Computed values

r²SCAN gives TaW (Cmme) a lightness (L*) of 79, an a* coordinate in CIELAB color space of 1, a b* of 2 and a C*_ab of 3.
r²SCAN gives BaCa3Pt (Pm-3m) an absorptive part of the interband relative permittivity at 0.5 eV of 27, an absorptive part of the interband relative permittivity at 0.75 eV of 23, an absorptive part of the interband relative permittivity at 1 eV of 18, an absorptive part of the interband relative permittivity at 1.25 eV of 18, an absorptive part of the interband relative permittivity at 1.5 eV of 20 and an absorptive part of the interband relative permittivity at 2 eV of 9.6.
r²SCAN gives CrZn6 (Fm-3m) an unscreened Drude plasma energy of 4.24 eV, a lowest plasmon frequency of 12.82 eV, a negative of the ratio of the real to the imaginary part of the permittivity at 633 nm of 0.11, a solar absorptance of an opaque sample of 36 %, a fraction of daylight transmitted by a 10-nm-thick film of 16 % and an average interband contribution to Im(ε) in the 800–2500 nm range of 38.
r²SCAN predicts that La3Rh4Ga4 (C2/m) has an absorptive part of the interband relative permittivity at 3 eV of 12 and an absorptive part of the interband relative permittivity at 5 eV of 5.9.